Computed values

- SiC in P3m1: rev-vdW-DF2 E_f 0.47 eV per atom [measured: SiC (3C, F-43m): formation enthalpy -62.7 kJ/mol, or -0.325 eV/atom (298 K)]
- Pt-Au compound Pt3Au in Pm-3m: WC E_f 0.06 eV per atom
- AsNbSe2Te2 in P-6m2: PBE+D3(BJ) E_f -0.34 eV per atom
- hafnium molybdenum nitride HfMo2N3 in P-3m1: SCAN (remark: doubtful: it includes the strain energy of another functional's geometry) E_f -0.81 eV per atom
- AgBF4 in Cmcm: LDA E_f -2.42 eV per atom
- Ti3Mn3Sn2 in P-6m2: SCAN (remark: doubtful: it includes the strain energy of another functional's geometry) E_f -0.21 eV per atom
- tantalum tungsten carbide TaWC in P3m1: PBE E_f -0.38 eV per atom
- Cu-Li-Sn compound CuLi2Sn in Fm-3m: LAK (remark: doubtful: it includes the strain energy of another functional's geometry) E_f -0.14 eV per atom
- magnesium copper phosphide MgCuP in P-62m: r2SCAN (remark: doubtful: it includes the strain energy of another functional's geometry) E_f -0.50 eV per atom
- MoHfCSi in R3m: PBE (remark: doubtful: it includes the strain energy of another functional's geometry) E_f -0.44 eV per atom
- trigonal Mg3As2: PET-OMat-S+D3(BJ) (machine-learned potential) E_f -0.60 eV per atom [measured: Mg3As2 (phase not stated): formation enthalpy -440 kJ/mol (298 K, Knudsen effusion mass spectrometry)]
- Pb3GeSe4 in P4/mmm: WC (remark: doubtful: it includes the strain energy of another functional's geometry) E_f -0.42 eV per atom
- silver yttrium indium telluride Ag2YInTe4 in I-4: revPBE E_f -0.55 eV per atom
- Rb2Ge2Br3I3 in Cm: PET-OMat-S (machine-learned potential) E_f -1.06 eV per atom
- ordered Ti0.25Zr0.75O2 in P2/m: PBE (remark: doubtful: it includes the strain energy of another functional's geometry) E_f -3.28 eV per atom
- SmNi2Si in Pnma: PBE E_f -0.67 eV per atom
- ordered GaP0.25As0.25Sb0.5 in Cm: PBE E_f -0.23 eV per atom
- InGaAl2O6 in R3, R3 order with 88% unlike pairs: PBEsol E_f -2.43 eV per atom
- ruthenium cobalt nickel silicide Ru2CoNiSi8 in R-3m: PBE E_f -0.34 eV per atom
- cobalt silicide Co2Si in P63/mmc: r²SCAN+rVV10 (remark: doubtful: it includes the strain energy of another functional's geometry) E_f -0.24 eV per atom [measured: Co2Si (Pnma): formation enthalpy -27.6 kcal/mol (298 K, listed as formation energy)]
- ScBN2 in Pmmn: rev-vdW-DF2 E_f -0.99 eV per atom
- L10 NiFe in P4/mmm: r2SCAN E_f -0.10 eV per atom
- W2S3Te in Imm2: rev-vdW-DF2 (remark: doubtful: it includes the strain energy of another functional's geometry) E_f -0.69 eV per atom
- Sc2Ge3Te6 in R3m: rev-vdW-DF2 E_f -0.58 eV per atom
- Mo3SnSe2Te6 in Imm2: vdW-DF-cx (remark: doubtful: it includes the strain energy of another functional's geometry) E_f -0.19 eV per atom
- ScGe2TaO6 in Pmm2: PBEsol E_f -2.29 eV per atom
- ordered W0.75Mo0.25Se2 in P-6m2: LAK (remark: doubtful: it includes the strain energy of another functional's geometry) E_f -0.53 eV per atom
- Pd4Ir2Ge2Si in Pm: PBEsol (remark: doubtful: it includes the strain energy of another functional's geometry) E_f -0.44 eV per atom
- HgZn2S2Se in Cm: PBE E_f -0.55 eV per atom
- titanium iridium germanide Ti4Ir7Ge6 in Im-3m: PW91 (remark: doubtful: it includes the strain energy of another functional's geometry) E_f -0.57 eV per atom
- GeSSe in Pc: PET-OMat-S+D3(BJ) (machine-learned potential) E_f -0.33 eV per atom
- ordered Hf0.5Ti0.5VSi2 in Pmmm: PBE (remark: doubtful: it includes the strain energy of another functional's geometry) E_f -0.36 eV per atom